{"formula": "gas-phase reaction AlH2(dmap) → AlH2(CH3N(CH2)CH3) + CH3CHO", "case": "dmap: 1-dimethylamino-2-propoxide", "xc": "CCSD(T)//PBE0-D3(BJ)", "remark": "not checked against measurements", "reaction enthalpy at 298 K [kJ/mol]": 255.3}
{"formula": "vapor-phase conversion of WOCl4 and SiCl3 into WOCl3 and SiCl4 by an abstraction mechanism", "xc": "CCSD(T)//ωB97X-D3(BJ)", "remark": "the same calculation in ωB97M-V missed its lab check on transition metals' reaction enthalpies; strong spin-orbit coupling is left out", "reaction enthalpy at 298 K [kJ/mol]": -173.4}
{"formula": "gas-phase insertion MoH2Cp2 + SiF2 → MoH(SiHF2)Cp2", "xc": "PW6B95-D3(BJ)//ωB97X-D3(BJ)", "remark": "the same calculation in ωB97M-V missed its lab check on transition metals' reaction enthalpies", "reaction enthalpy at 298 K [kJ/mol]": -202.6}
{"formula": "gas-phase reaction BMe3 + NH3 → BMe2(NH2) + CH4", "xc": "ωB97M-V//PBE0-D3(BJ)", "remark": "not checked against measurements", "reaction enthalpy at 298 K [kJ/mol]": -126.6, "Gibbs energy of reaction at 298 K and 1 bar [kJ/mol]": -120, "Gibbs energy of reaction at 500 K and 1 bar [kJ/mol]": -117, "Gibbs energy of reaction at 700 K and 1 bar [kJ/mol]": -114}
{"formula": "gas-phase addition of H2O to Nb((CH3)3CN)(N(CH3)2)3 to give Nb((CH3)3CNH)(N(CH3)2)3(OH) (with H2O as the second reactant)", "xc": "PBE0-D3(BJ)//ωB97X-D3(BJ)", "remark": "not checked against measurements", "reaction enthalpy at 298 K [kJ/mol]": -53.9}
{"formula": "gas-phase reaction HfCp2Cl2 + Si(OH)2(OSiH3)2 → Hf(OSi(OH)(OSiH3)2)CpCl2 + CpH", "case": "second reactant: a molecular model of a geminal silanol; surface modeled: silica", "xc": "r²SCAN-D4//ωB97X-D3(BJ)", "remark": "not checked against measurements", "reaction enthalpy at 298 K [kJ/mol]": -29.5}
{"formula": "gas-phase reaction Zn(OEt)2 + H2O → Zn(OH)(OEt) + EtOH", "xc": "CCSD(T)//PBE0-D3(BJ)", "remark": "not checked against measurements", "reaction enthalpy at 298 K [kJ/mol]": 2.6}
{"formula": "gas-phase reaction BEtCl2 → BHCl2 + C2H4", "xc": "CCSD(T)//PBE0-D3(BJ)", "remark": "not checked against measurements", "reaction enthalpy at 298 K [kJ/mol]": 139.3}